Computed values

K2ZnGeO4 (I-4); r2SCAN+D3(BJ); hole eff. mass (directional harmonic avg.): 2.370 mₑ
InGa2Al2As5 (R3m); HSE06 hybrid DFT; calculated electronic band gap: 1.24 eV
BeCu2Br4 (I-42m); AFQMC; cohesive energy: 3.142 eV per atom
CV2 (P-3m1), +2% uniaxial strain along [0001]; GFN1-xTB (tight binding) (remark: without LO-TO splitting); highest optical phonon frequency at Γ: 420 cm^-1
AgMg2AlSe4 (I-42m); DFT-LDA; formation energy: -0.91 eV per atom
V2TaIr (P42/mmc); r2SCAN meta-GGA; cell volume per atom: 14.8 A^3/atom
Hg4Zn3Se2Te5 (R3m), (11-20) plane strained biaxially by +2.4%; r2SCAN meta-GGA (remark: without LO-TO splitting); highest optical phonon frequency at Γ: 203 cm^-1
GaAlB2P4 (Amm2), (001) plane strained biaxially by -3%; r2SCAN meta-GGA; strain energy per atom: 21.35 meV/atom; average in-plane normal stress (+ tensile, − compressive): -7.578 GPa
MgCu2Al3 (P4/mmm); r2SCAN meta-GGA; formation energy: -0.12 eV per atom
Ag2ScInS4 (I-4), +1.2% shear strain between [001] and [100]; r2SCAN+D3(BJ); strain energy per atom: 0.155 meV/atom; shearing stress: 0.172 GPa
V5Pd (P4/mmm); HSE06 hybrid DFT; density of electronic states g(E) within roughly 0.2 eV on either side of the Fermi level: 0.681 states/eV per atom; elastic tensor component C11: 314.0 GPa; elastic tensor component C12: 161.2 GPa; elastic tensor component C13: 153.2 GPa; elastic tensor component C33: 311.8 GPa; elastic tensor component C44: -87.55 GPa
LiMgBO3 (P-1); r2SCAN meta-GGA; static dielectric constant ε_0: 6.1
AcAg2BS4 (I222); HSE06 hybrid DFT (remark: doubtful); calculated electronic band gap: 1.54 eV
WS3 (P4/ncc); r2SCAN meta-GGA; ω_max(Γ) of the simulation cell: 549.5 cm^-1
CsK2Au3Br6 (C2/m); DFT-LDA (remark: doubtful: it includes the strain energy of another functional's geometry); alloy formation enthalpy from the R-3m parent compounds KAuBr2 and CsAuBr2: 1.721 meV/atom
MnPtCu2 (I4/mmm); PET-OMat-S (machine-learned potential); elastic tensor component C44: 84.37 GPa; ν_VRH: 0.318; speed of sound (longitudinal, polycrystalline): 4.420 km s⁻¹; polycrystalline shear wave velocity: 2.283 km s⁻¹; Θ_D (elastic): 320.5 K